Simulation summary

Ca₂ScPd₄Ge₃ in P-4m2, tetragonal, point defect Ge_{Pd}× (site 1 of 3), supercell of 30 atoms
functional: HSE06
DOS near E_F (about ±0.4 eV): 0.423 states/eV per atom

(11-20)-oriented CaPdSeO₆ surface in P312, trigonal, 7.5-Å-thick slab
functional: r2SCAN
E_vac − E_VBM: 6.53 eV

InAlO₃ in Cmc2₁, orthorhombic
functional: HSE06+D3(BJ)
median of the energy distribution of optical transitions: 11.69 eV

(11-20)-oriented AlBN₂ surface in R3m, rhombohedral, 8.5-Å-thick slab
functional: LDA
calculated band gap: 2.38 eV